First-principles data

With rev-vdW-DF2, we obtain for C6H6/Ru(10-11) (1.59 nm² surface supercell) (remark: not checked against measurements) a mean adsorption energy per adsorbate (negative if bound) (0.6 per nm²) of -2.70 eV, a mean adsorption energy per adsorbate (negative if bound) (1.3 per nm²) of -2.63 eV, a mean adsorption energy per adsorbate (negative if bound) (1.9 per nm²) of -2.48 eV and a mean adsorption energy per adsorbate (negative if bound) (2.5 per nm²) of -2.39 eV.